Computed values

We ran r²SCAN+rVV10 on NbMo2O8F in P2_1/m, No. 11 and found that its K_0 is 60 GPa.
We ran r2SCAN on KCa2Ta3O10 in P2_1/m, No. 11 and found that its K_0 is 87 GPa.
When YSc3O6 in Ia-3, No. 206 is calculated with HSEsol, the net spin moment is 0.00 Bohr magnetons per atom.
When ordered MgGe0.5Si0.5P2 in I-4, No. 82 is calculated with r²SCAN+rVV10, the mean atomic volume is 21.3 Å3/atom.
We ran r2SCAN on PbB2O4 in Pccn and found that its net spin moment is 0.00 Bohr magnetons per atom.
We ran the study of a defect (r²SCAN, against HSE06's band edges) on interstitial H in CuZn2GaTe4 in P222_1, No. 17 and found that its ΔE_f of the defect at midgap under optimal growth conditions for its formation is 1.93 eV.
When Rb7Ti8O20 in P2_1/m, No. 11 is calculated with HSE06, the computed E_gap is 0.41 eV.
We ran evGW0 on Si4CS6 in F-43m, No. 216 and found that its computed E_gap is 3.10 eV.
We ran SCAN on Hf8Cu5Pb2 in Cmmm, No. 65 and found that its formation enthalpy is -0.14 eV atom⁻¹.
We ran r²SCAN+D4 on Ta2Mo3Te10 in C2/m, No. 12 and found that its weighted surface energy of the Wulff shape is 0.31 J m⁻², its relative area of the most exposed facet family in the Wulff construction is 59 %, its equilibrium morphology flatness is 3.34, its elongation of the Wulff shape is 1, its Wulff shape sphericity Ψ is 0.72 and its formation energy ΔE_f for a 5 nm crystallite is -0.249 eV atom⁻¹.
We ran r²SCAN+rVV10 on ReN2H in P3m1 and found that its mean atomic volume is 8.8 Å3/atom.
We ran r²SCAN+rVV10 on the (11-20) face of alpha-SnTe and found that its E_surf is 0.43 J m⁻².